rearranged form of amorphous HfO2 with F, then modified (O replaced by 2 F: 3.3 per nm²), recoil ejection of HfF5 from the surface, kick along the outward normal to the group HfF5 as a whole with ligands that it shared with its neighbours, which has 1 Hf-O, 1 Hf-F and 4 F-Hf bonds to the surface and whose Hf lies 2.21 Å below the highest atom, 1.19 nm² cell at 0 K, one trajectory after a recoil of 15.99 eV
functional: r²SCAN molecular dynamics
remark: may be off, as the trajectory didn't conserve energy well; a learned potential made the glass
kinetic energy of HfF5 along the surface normal at t = 15.97 fs: 13.87 eV
kinetic energy of HfF5 along the surface normal at t = 32.35 fs: 11.22 eV
kinetic energy of HfF5 along the surface normal at t = 53.14 fs: 9.10 eV
kinetic energy of HfF5 along the surface normal at t = 72.81 fs: 7.80 eV
kinetic energy of HfF5 along the surface normal at t = 93.38 fs: 6.91 eV
kinetic energy of HfF5 along the surface normal at t = 117.95 fs: 6.22 eV